1. tetragonal intermetallic SrNbIr in P4/nmm: r2SCAN meta-GGA reflectivity for light of wavelength 450 nm 36 %, reflectivity for light of wavelength 550 nm 36 %, reflectivity for light of wavelength 633 nm 42 %, reflectivity for light of wavelength 650 nm 42 %